DFT-HSE06 gives Ru incorporated on the Ga sublattice (RuGa) in GaAl₇N₈ (space group Cm, no. 8) (ordered alloy) a max. stable charge state q of 2 e and a lowest stable charge state of -2 e.
DD-RSH-CAM predicts that H incorporated on the O sublattice (HO) in tetragonal HfO₂ (remark: the carriers may be the host's own; a further charge may be stable; this method missed its lab check) has a max. stable charge state q of 3 e and a lowest stable charge state of 1 e.
DFT-HSE06 predicts that W on Ta's site in Ta3N5 (space group Cmcm) (on the 8f site with 6 N neighbours at a mean 2.09 Å) has a max. stable charge state q of 1 e and a lowest stable charge state of 0.00 e.
r2SCAN with HSE06 band edges gives a substitutional Ni atom (NiSi) in Si-I (remark: a further charge may be stable; this method missed its lab check) a max. stable charge state q of 0.00 e and a lowest stable charge state of -1 e.